r²SCAN predicts that Ti3Fe2Rh [P4/mmm, No. 123] has a number of electrons in occupied 3d states per Ti atom of 2.9, a band center ε_3d − EF of occupied Ti states of -2.34 eV, a number of electrons in occupied 3d states per Fe atom of 6.9, a band center ε_3d − EF of occupied Fe states of -2.05 eV, a number of electrons in occupied 4d states per Rh atom of 8.3 and a band center ε_4d − EF of occupied Rh states of -3.56 eV.

r²SCAN gives ScMg4Pt5 [P4/mmm, No. 123] a hyperbolic bandwidth of 0.00 eV and a mean imaginary part of the interband dielectric function from 800 to 2500 nm of 31.

r2SCAN+U predicts that Fe13O15 [P-1] has an electron band mass of 36.00 m0.

r²SCAN predicts that ZrPtZn [Pnma, No. 62] has a density of states at the Fermi level with spin-orbit coupling of 0.52 per eV per atom and an E_coh (SOC) of 4.94 eV atom⁻¹.

r²SCAN predicts that CeDyS3 [Pnma, No. 62] has an incompressibility of 78 GPa.

r2SCAN+U gives InMo4O6 [P4/mbm, No. 127] an average Bader charge of In of 1.01 e, an average Bader charge of Mo of 1.57 e and an average Bader charge of O of -1.21 e.

r²SCAN gives CsIn5S8 [C2/m, No. 12] an avg. Bader vol. (Cs) of 36.3 Å^3, an avg. Bader vol. (In) of 15.7 Å^3 and an avg. Bader vol. (S) of 28.4 Å^3.

r²SCAN predicts that ErCu2PuO2S2 [P4mm, No. 99] has a nearest-neighbour Er–O distance of 2.20 Å, a nearest-neighbour Pu–O distance of 2.31 Å and a nearest-neighbour Cu–S distance of 2.39 Å.